DFT results

L12 NiFe3, (1 1 1)-oriented surface, 8.0 Å thick layer by EAM (force field) -> specific surface energy 1.4 J/m2
SnPb5Te6 in C2/m, No. 12, (0 1 0)-oriented surface, 20.4 Å thick layer by BEEF-vdW (remark: doubtful: it includes the strain energy of another functional's geometry) -> specific surface energy 0.3 J/m2
ordered ScAs0.5Sb0.5 in P4/mmm, No. 123, (1 1 0)-oriented surface, 14.0 Å thick layer by DFT-HSE06 (remark: doubtful: it includes the strain energy of another functional's geometry) -> specific surface energy 0.6 J/m2
WTi4 in P2_1/m, No. 11, (0 0 1)-oriented surface, 20.7 Å thick layer by SevenNet-0 (machine-learned potential) -> specific surface energy 2.2 J/m2
Al2CuAgSe4 in I-42m, No. 121, (1 0 0)-oriented surface, 8.4 Å thick layer by MS0 (remark: doubtful: it includes the strain energy of another functional's geometry) -> specific surface energy 1.0 J/m2
ScGaN2 in R-3m, (10-10) surface, 5.4 Å film by DFT-r2SCAN -> specific surface energy 1.6 J/m2
AlFe2Ti3 in P4/mmm, No. 123, (1 0 1)-oriented surface, 5.6 Å thick layer by PET-OMat-S (machine-learned potential) -> specific surface energy 2.1 J/m2
MoZnF6 in R-3, No. 148, (11-20)-oriented surface, 13.0 Å thick layer by PET-OMat-S (machine-learned potential) -> specific surface energy 0.6 J/m2
CoZr2Si2 in C2/m, No. 12, (0 1 0)-oriented surface, 3.8 Å thick layer by DFT-r2SCAN -> specific surface energy 2.5 J/m2
CoIr3 in R-3m, No. 166, (11-20)-oriented surface, 5.4 Å thick layer by BEEF-vdW (remark: doubtful: it includes the strain energy of another functional's geometry) -> specific surface energy 2.9 J/m2
TiNb4C4 in I4/m, (001) surface, 6.7 Å film by DFT-HSE06 (remark: doubtful: it includes the strain energy of another functional's geometry) -> specific surface energy 1.8 J/m2
ordered Zr2Ge0.5Si0.5 in P4/mcc, No. 124, (1 0 1)-oriented surface, 6.2 Å thick layer by DFT-r2SCAN -> specific surface energy 2.0 J/m2